Q: What does r²SCAN give for a 2D slab of BiIn3Te6?
A: The a-axis lattice constant is 4.261 Å, the unit cell dimension b is 12.77 Å and the distance between the outermost atomic planes is 10.89 Å.

Task: estimate the r2SCAN+D3(BJ) result for a phosphorus-for-tellurium substitution in tetradymite-type Sb2SeTe2 (1/14 substitution).
Answer: a-axis lattice constant 4.159 Å, c-axis lattice parameter 30.57 Å, ⟨d⟩ from the doped site to its 3 NNs 2.613 Å and change in average atomic volume -1.841 %

Task: estimate the HSE06 result for Sb substituting for Sc in thortveitite (Sc2Si2O7) (space group C2/m) (25% Sb).
Answer: a-axis lattice constant 6.647 Å, unit cell dimension b 8.547 Å, c-axis lattice parameter 4.660 Å, ⟨d⟩ from the doped site to its 6 NNs 2.265 Å and change in average atomic volume 2.649 %

Task: estimate the HSE06 result for a lead-for-zinc substitution in cubic zinc oxide (ZnO) (space group F-43m) (doped with 12.5% lead).
Answer: a-axis lattice constant 4.692 Å, ⟨d⟩ from the doped site to its 4 NNs 2.250 Å and change in average atomic volume 8.242 %